Computed values

## Be2TeSe (space group P-4m2)
r2SCAN+rVV10 results
ρ: 4.74 g cm⁻³
E<sub>coh</sub>: 3.91 eV/atom